First-principles data

According to ωB97M-V/C-PCM//B3LYP-D4, water attack facilitated by H2SO4(aq) on the SiN_x model cluster Si(NH2)3-N(SiH3)2 with rupture of the Si–N bond (3 further explicit waters, etchant at 1 mol/L, its parts already together, associative path) (remark: this method missed its lab check; the change with temperature is unreliable; probably overstates the barrier, as another protonated group would leave first; ωB97M-V's Si-N barriers are far below those from measured etch rates) has a log10 of the reaction rate per bond in 1/s from the Eyring equation at 80 °C with the preassociated etchant complex at 1 M of -1.8 and a log10 of the reaction rate per bond in 1/s from the Eyring equation at 160 °C with the preassociated etchant complex at 1 M of 0.9.
At the LC-ωPBE-D3(BJ)/SMD//B3LYP-D4 level, Ge-H oxidation of GeH(GeH3)2-H (Ge cluster model) by H2SO5(aq) (3 further explicit waters, etchant at 1 mol/L, its parts already together, one-step oxidation) (remark: this method missed its lab check; the change with temperature is unreliable; B3LYP-D4 and ωB97M-V disagree, so the saddle may be misplaced; ωB97M-V's barriers for Ge and SiGe are far above those from measured etch rates) shows a log10 of the reaction rate per bond in 1/s from the Eyring equation at 80 °C with the preassociated etchant complex at 1 M of -8.6 and a log10 of the reaction rate per bond in 1/s from the Eyring equation at 130 °C with the preassociated etchant complex at 1 M of -7.0.
At the PBE0-D3(BJ)/SMD//B3LYP-D4 level, the aqueous cleavage of the Si-N bond of Si(NHSiH3)3-NH2 (a cluster model of silicon nitride) by water (helped by acetic acid) (3 further explicit waters, etchant at 1 mol/L, associative path) (remark: this method missed its lab check; the change with temperature is unreliable; ωB97M-V's Si-N barriers are far below those from measured etch rates) shows a log10 of the Eyring rate constant per bond (s⁻¹) at 80 °C and 1 M etchant of 5.0.
According to ωB97M-V/C-PCM//B3LYP-D4, the wet-etch step in which aqueous OH⁻ breaks the Si-H bond of the silicon model cluster Si(SiH3)2F-H (3 further explicit waters, etchant at 1 mol/L, associative path) (remark: this method missed its lab check; the change with temperature is unreliable) has a log10 of the Eyring rate constant per bond (s⁻¹) at 80 °C and 1 M etchant of 5.5.
At the ωB97M-V/C-PCM//B3LYP-D4 level, the aqueous cleavage of the Si-H bond of Si(GeH3)(SiH3)2-H (a cluster model of SiGe) by OH⁻ (3 further explicit waters, etchant at 1 mol/L, associative path) (remark: this method missed its lab check; the change with temperature is unreliable) shows a log10 of the Eyring rate constant per bond (s⁻¹) at 80 °C and 1 M etchant of 0.9.
According to ωB97M-V/C-PCM//B3LYP-D4, the aqueous cleavage of the Zn-O bond of Zn(OH)(H2O)2-OGa(OH)2(H2O) (a cluster model of an oxide of In, Ga, Zn or Sn, such as IGZO or ITO) by acid hydrolysis with H3O⁺ (3 further explicit waters, etchant at 1 mol/L, hydrolysis) (remark: this method missed its lab check; the change with temperature is unreliable; the metal has fewer neighbors than in many solids, so may react far more easily than its film; the metal may hold too few waters; ωB97M-V's barriers on metals are below measured ones; forms with a further bridge, which can be much lower, were left out) has a log10 of the Eyring rate constant per bond (s⁻¹) at 80 °C and 1 M etchant of 9.2 and a log10 of the Eyring rate constant per bond (s⁻¹) at 160 °C and 1 M etchant of 9.8.
At the LC-ωPBE-D3(BJ)/SMD//B3LYP-D4 level, the aqueous cleavage of the Si-O bond of Si(OH)-O at a bridgehead of the cage Si(OSiH2O)3SiH (a cluster model of SiO2) by HF2⁻ (3 further explicit waters, etchant at 1 mol/L, associative path) (remark: this method missed its lab check; the change with temperature is unreliable) shows a log10 of the Eyring rate constant per bond (s⁻¹) at 80 °C and 1 M etchant of 3.5.
According to r²SCAN-D4/SMD//B3LYP-D4, the aqueous cleavage of the Si-N bond of Si(NH2)2(OH)-NHSiH3 (a cluster model of silicon nitride) by HF (3 further explicit waters, etchant at 1 mol/L, associative path) (remark: this method missed its lab check; the change with temperature is unreliable; probably overstates the barrier, as another protonated group would leave first; ωB97M-V's Si-N barriers are far below those from measured etch rates) has a log10 of the Eyring rate constant per bond (s⁻¹) at 80 °C and 1 M etchant of 6.4.